First-principles data

sX-LDA run on Be₃Se₂S [C2/m] (remark: doubtful: it includes the strain energy of another functional's geometry) finished: ΔH_mix relative to BeSe (P3̄m1) and BeS (P3̄m1) = 2.217 meV atom⁻¹